When chalcopyrite magnesium germanium arsenide is calculated with PBEsol-1/2, the PBEsol-1/2 lowest direct band gap minus fundamental band gap is 0.00 eV.